## gas-phase dissociative electron attachment e⁻ + SiF3(OEt) → SiF2(OEt) + F⁻
ωB97M-V//ωB97X-D3(BJ) results
remark: not checked against measurements
reaction threshold energy from thermochemistry at 0 K: 3.72 eV

## a free-standing (111) film of 4 cation layers cut from polar orthorhombic (Pca21) HfO2, polar axis c, with 1 × (F⁻ added on the positive face and O replaced by F on the negative face) per 45 Å² cell
r²SCAN+rVV10 results
remark: not checked against measurements
effective coordination number (ECoN) of cation layer 1 from the positive polar face: 5.8
effective coordination number (ECoN) of cation layer 2 from the positive polar face: 6.8
effective coordination number (ECoN) of cation layer 3 from the positive polar face: 6.8
effective coordination number (ECoN) of cation layer 4 from the positive polar face: 5.9

## single-layer MoS₂ after substitution of 11.5 S/nm² by F, 1.40 nm² supercell
r²SCAN+rVV10 results
remark: from a provisional projection
pre-modification mean ICOHP of the back bonds to S that survive, at surface Mo that becomes bonded to 3 added F: -3.46 eV
back-bond strength as mean ICOHP after modification, intact Mo–S bonds of surface Mo bonded to 3 added F: -3.66 eV

## amorphous In-Ga oxide (In:Ga = 3:1), O atom (neighbours Ga at 1.84 Å (which has 4 O), In at 2.08 Å (5 O), In at 2.13 Å (5 O); 2.16 Å from the defect) at an O vacancy (charge +2; the missing O was bonded to 4 In; nearest metals In at 2.3 Å, In at 2.3 Å, In at 2.5 Å, In at 3.0 Å and In at 3.2 Å), 1 eV broadening, energy scale calibrated to ZnO's measured peak
r²SCAN with half a core hole results
remark: not checked against measurements; a learned potential made the glass; includes a lasting rearrangement of the glass
σ_peak (O K-edge absorption, 1st of 2 peaks): 1.36 Mb
O K-edge XANES peak height (absolute cross section, 2nd of 2 peaks): 0.40 Mb

## unsupported 8-cation-layer ZrO₂ (-101) slab cleaved from the monoclinic P21/c phase, 3 HCl adsorbed on each surface per 35 Å² cell
one-shot HSE06 on r²SCAN+rVV10 orbitals and geometries results
remark: not checked against measurements; sensitive to the arrangement of H; the k-mesh can miss a band edge
IP (average of both sides): 8.59 eV
mean electron affinity of the two faces: 3.85 eV
calculated VBM–CBM gap (counting any surface states): 4.74 eV

## clean Ru(0001), bis(ethylcyclopentadienyl)ruthenium adsorbed on a full inhibitor layer of pentanenitrile (bound by BuCN → C5H8N* + ½ H2; 2.5 per nm²), surface cell area 1.57 nm²
transition-state theory on r²SCAN+rVV10 results
remark: not checked against measurements; with estimated vibrations
Arrhenius E_des for intact molecular desorption at 250 °C: 0.84 eV
lg(A/s⁻¹) for desorption of the undissociated molecule, T = 250 °C: 18.2
log10 of the rate constant for non-dissociative desorption in s⁻¹ at 150 °C: 8.2
log10 of the rate constant for non-dissociative desorption in s⁻¹ at 250 °C: 10.2
log10 of the rate constant for non-dissociative desorption in s⁻¹ at 350 °C: 11.5

## Si(100)-(2×1):H,OH with one of each on every dimer and all OH along the same edge of the row, surface Si atom (bonded to O and Si, and to 2 O of the adsorbate; 0.4 Å below the adsorbate-free surface's top heavy atom) beside reacted RuO4 (split into O2Ru (on Si) and 2 × O (on Si)), areal coverage of 0.85 per square nanometer
r²SCAN on r²SCAN+rVV10 geometries results
remark: other products may be lower
Bader effective charge of silicon in the ground state: 2.39 e
q_Bader(Si) with the core hole (hole charge included): 2.11 e

## Ge (Fd-3m), in hydrostatic tension
GGA-PBEsol results
remark: not checked against measurements
first-peak true stress of the perfect crystal under hydrostatic tensile loading: 10.4 GPa
mean linear engineering strain at peak stress: 16 %

## SiH₃SiH₂SiH₂* → SiH₂SiH₂* + SiH₃* reaction on silicon-terminated MnP-type RhSi(011) (axes b < a < c)
r²SCAN+rVV10//rev-vdW-DF2 results
remark: the same calculation in rev-vdW-DF2 missed its lab check
activation energy from the adsorbed reactant: 0.68 eV

## Al(C2H5)2(dmap) adsorbed on Al/Ni-terminated NiAl(110), dmap: 1-dimethylamino-2-propoxide
detailed balance with unit sticking on r²SCAN+rVV10//rev-vdW-DF2 results
remark: the same calculation in rev-vdW-DF2 missed its lab check on binding energies
desorption rate constant at 200 °C, log10(k/s⁻¹): 0.0
desorption rate constant at 300 °C, log10(k/s⁻¹): 3.3
desorption rate constant at 400 °C, log10(k/s⁻¹): 5.6

## bare C54-TiSi2(001), N atom (bonded to O and N, and to Si and Ti of the surface) of intact adsorbed N2O, coverage 0.64 per nm²
PBEsol ΔSCF on r²SCAN+rVV10 geometries results
remark: not checked against measurements; the thin slab distorts; the surface is metastable, as it has a lower form; at best metastable, as a reacted form is lower
core-level N 1s binding-energy shift (relative to N bonded to N and O in gaseous N2O, after adding the adsorbate-free surface's work function): -8.37 eV

## reaction SiF₃-OSiH₃ + HF + H₃PO₄ (aq, Si-O cleavage, SiO₂ cluster model), microsolvated by 3 additional H2O, c(preassociated etchant) = 1 mol/L, associative path
LC-ωPBE-D3(BJ)/SMD//B3LYP-D4 results
remark: this method missed its lab check
Gibbs energy ΔG of the fourth TS (silicon–oxygen bond cleavage and hydrogen transfer) relative to the separate reactants at 25 °C: 33.1 kJ/mol
Gibbs free energy of the product complex relative to the separated reactants at 25 °C: 19.2 kJ/mol

## Nb2 Te3 (C2/m), r²SCAN geometry, b < c < a setting
r²SCAN+SOC results
remark: without dispersion, so weakly bound layers or chains may lie too far apart
ρ·λ (constant-MFP model, with ρ taken as 3/Tr σ): 67.7 ×10⁻¹⁶ Ω m²

## amorphous Ta₂O₅ with 4.7 OH/nm², reaction RuCpEt(CO)2 → Ru(C5H5)Et(CO)* + CO (RuCpEt(CO)2 = dicarbonyl(cyclopentadienyl)(ethyl)ruthenium), surface cell area 1.27 nm²
ωB97M-V//r²SCAN+rVV10 results
remark: not checked against measurements; one patch of a glass that a learned potential made; the slab has a lower form
reaction energy from the separated reactants to the adsorbed products: 0.37 eV
reaction energy from the separated reactants to the separated products: 0.58 eV
product desorption energy: 0.22 eV

## Ti on Hf's site in a stack of monoclinic HfO₂(010) between TiN(001) electrodes with 3.7 more O per nm², interface 1, m-HfO₂ side, 3.2 Å from the electrode's surface plane, site bonded to 6 O, 9.4×10¹³ /cm²
GGA-PBEsol results
remark: one site in one model; only its sign was checked against measurements
electron barrier shift (positive for an increase in effective work function): 0.02 eV

## isolated neutral Ca–Ir atom pair, ΔE = E_pair − ΣE_atom, lowest electronic state identified
scalar-relativistic PBE0 results
remark: not checked against measurements; lacks spin-orbit coupling, which matters here
E_int at R = 1 Å: 138.0 eV
E_int at R = 1.1 Å: 84.57 eV
E_int at R = 1.2 Å: 51.42 eV
E_int at R = 1.3 Å: 30.45 eV
E_int at R = 1.4 Å: 17.22 eV
E_int at R = 1.5 Å: 9.023 eV

## Al vacancy on Al-terminated fluorite AuAl2(111), ideal bulk truncation, energetically most favorable termination
PBEsol + transition-state theory with r²SCAN vibrations results
remark: the same calculation in r2SCAN missed its lab check on pure metals' adatoms; this ideal face wouldn't be stable in equilibrium
log10[D_defect (cm²/s)] at T = 300 °C: -9.1
log10(δD_s / cm³ s⁻¹) at 100 °C, stoichiometric crystal: -27.5
log10(δD_s / cm³ s⁻¹) at 300 °C, stoichiometric crystal: -21.2
log10(δD_s / cm³ s⁻¹) at 400 °C, stoichiometric crystal: -19.4

## Ga1 In1 O4 Zn1 (P2/m), (V_In + V_O) complex, Ga and Zn ordered in rows, charge 0, spin 1/2, on the In site with 6 O at a mean 2.19 Å and the O site with 3 In and 1 Zn at a mean 2.12 Å, about Cs symmetry, nucleus: O with 1 Zn at 2.02 Å and 2 In at 2.22 Å, with the most spin
DD-PBE0 on HSE06 geometries results
a_iso(¹⁷O): -50.5 MHz
anisotropic part b of the ¹⁷O hyperfine interaction (A∥ = a_iso + 2b): -133 MHz
¹⁷O quadrupole coupling constant: -14.6 MHz
net unpaired spin inside the atomic Voronoi polyhedron: 0.927 electrons

## (Si, Ti)-codoped t-ZrO₂ (P42/nmc) with dopants on 6.25% and 6.25% of cation sites, respectively, fully relaxed Zr₂₈Si₂Ti₂O₆₄ supercell, one special quasi-random structure
GGA-PBEsol results
remark: not checked against measurements; the tetragonal cell is distorted, and is tetragonal only on average; the cell is held, and may deform if free
⟨ε∞⟩: 5.54

## aqueous Y-O scission with OH⁻ as the etching species (Y(OH)F(H₂O)-OY(OH)₂(H₂O) cluster for Y₂O₃), microsolvated by 3 additional H2O, c(etchant) = 1 mol/L, bond hydrolysis
LC-ωPBE-D3(BJ)/SMD//B3LYP-D4 results
remark: this method missed its lab check; the change with temperature is unreliable; the metal has fewer neighbors than in many solids, so may react far more easily than its film; the metal may hold too few waters; ωB97M-V's barriers on metals are below measured ones; forms with a further bridge, which can be much lower, were left out
common logarithm of the transition-state theory (TST) rate per bond per second in 1 molar etchant at 80 °C: 7.1

## the reaction Mo((CH3)3CN)2Cl2* + H* → Mo((CH3)3CN)2Cl* + HCl* on Mo(110)
optB88-vdW//rev-vdW-DF2 results
remark: the same calculation in rev-vdW-DF2 missed its lab check; probably too high; only an estimate, as no saddle converged
reaction barrier referenced to the separately adsorbed reactants: 2.43 eV

## gaseous MoCl(NCMe), name: (acetonitrile)chloromolybdenum
ωB97M-V without VV10//ωB97X-D3(BJ) results
remark: not checked against measurements; a ground state's spin is unsure
mean electronic polarisability at zero frequency: 15.7 Å^3

## surface reaction NH₃* + I* → NH₂* + HI* on the Si-terminated TaSi₂(10-12) surface
harmonic transition-state theory on rev-vdW-DF2 results
remark: this method missed its lab check on barriers
log10 of the site-normalized backward rate constant in s⁻¹ at unit coverages, 300 °C: 7.5

## wurtzite AlN with B on 20.8% of the cation sites, stress-free, one quasi-random Al38B10N48 cell
r²SCAN results
longitudinal bulk acoustic wave velocity along the c axis, open circuit: 11.14 km/s

## gas-phase reaction PtF4 → PtF3 + F
CCSD(T)//PBE0-D3(BJ) results
remark: not checked against measurements; spin-orbit coupling is treated only roughly; the program warned about an electronic state
DH_298 (bond dissociation enthalpy): 244.5 kJ/mol

## Si-terminated IrSi(011) surface with one Si atom at 2.7 Å depth replaced by Ge, c > a > b cell setting
rev-vdW-DF2 results
Ge height above the topmost atoms of the clean surface: -2.60 angstrom
off-site relaxation distance of germanium: 0.07 angstrom
Ge–Ir NN distance: 2.45 angstrom
Ge–Si NN distance: 2.80 angstrom
partial charge on Ge from Bader analysis: 0.65 e
maximum host-atom displacement: 0.20 angstrom

## ion-pair production in the gas phase (e + WOF → WO⁺ + F⁻ + e)
PBE0-D3(BJ)//ωB97X-D3(BJ) results
remark: not checked against measurements
reaction threshold energy from thermochemistry at 0 K: 10.50 eV

## Al3 Zr1 (Pm-3m), Al_Zr defect
r²SCAN results
defect relaxation volume (108-site supercell): -1.1 Å^3
Bader charge on the Al antisite: 0.13 e

## layered hexagonal phase of GaN with a scandium cation fraction of 8.33%, constrained to stay flat, in-plane lattice fixed to that of wurtzite (0001) at -2% biaxial strain, one Ga₄₄Sc₄N₄₈ special quasirandom structure
r²SCAN+rVV10 results
mean Bader charge on Ga atoms: 1.67 e
mean Bader charge on Sc atoms: 1.91 e
mean Bader charge on N atoms: -1.69 e

## Bi1 O4 Re1 (Cmcm), r2SCAN-optimized geometry with lattice parameters a < c < b
LAK results
mean Fermi velocity vF: 6.54 ×10⁵ m/s

## an isolated pair of neutral F and S atoms, lowest electronic state found
scalar-relativistic r²SCAN results
energy of the HOMO with the atoms 0.8 Å apart: -3.55 eV
energy of the HOMO with the atoms 0.9 Å apart: -3.60 eV
energy of the HOMO with the atoms 1 Å apart: -3.83 eV
energy of the HOMO with the atoms 1.1 Å apart: -4.17 eV
energy of the HOMO with the atoms 1.2 Å apart: -4.58 eV
energy of the HOMO with the atoms 1.3 Å apart: -5.00 eV

## H₃PO₄-promoted Si–N hydrolysis of the silicon nitride model cluster SiF₃-NH₂ in water, associative pathway, 3 additional explicit waters, etchant concentration 1 mol/L
ωB97M-V/SMD//B3LYP-D4 results
remark: this method missed its lab check; the change with temperature is unreliable; ωB97M-V's Si-N barriers are far below those from measured etch rates
Δ‡G at 80 °C (greatest increase from the reactants or any preceding local minimum, counting those off the path): 65.3 kJ/mol
common logarithm of the transition-state theory (TST) rate per bond per second in 1 molar etchant at 80 °C: 3.2
Δ‡G at 160 °C (greatest increase from the reactants or any preceding local minimum, counting those off the path): 64.1 kJ/mol
common logarithm of the transition-state theory (TST) rate per bond per second in 1 molar etchant at 160 °C: 5.2